Calculated properties

compound & space group & theory & width of the clear window above the lowest plasmon [eV] & width of the hyperbolic range of photon energy [eV] & chroma C* & lightness L* & redness a* & yellowness b* \\
\hline
NbNCl & Pmmn & r2SCAN & 0.46 & 2.22 & 34 & 71 & -8 & 33 \\
GaHfNBr & Pmmn & r²SCAN+rVV10 & 0.00 & 2.17 & 30 & 71 & 7 & 29 \\
orthorhombic MnLaO$_{3}$ & - & r2SCAN & 0.00 & 0.00 & 21 & 28 & 3 & -21 \\
Rb11Ag3O5 & C2/m & r²SCAN+rVV10 & 0.95 & 0.79 & 10 & 32 & 1 & -10 \\
MgZrTi$_{2}$N$_{4}$ (magnesium zirconium titanium nitride) & P4/mmm & r2SCAN & 0.00 & 0.00 & 16 & 47 & -7 & -15 \\
ordered Zr$_{0.75}$Ti$_{0.25}$N & R$\bar{3}$m & r2SCAN & 0.00 & 0.00 & 17 & 94 & -3 & 17 \\
LiCu$_{2}$AlS$_{4}$ (lithium copper aluminum sulfide) & I$\bar{4}$ & r2SCAN & 0.00 & 0.00 & 19 & 30 & 17 & -8 \\
Tl$_{2}$HgInO$_{4}$ (thallium mercury indium oxide) & P4/mmm & r2SCAN & 0.63 & 0.00 & 48 & 40 & 47 & -9 \\